TaPd (P4/nmm)
functional: HSE06
volume: 16 Å³/atom

ZrTiS4Br4 (C2)
functional: rVV10
volume: 26 Å³/atom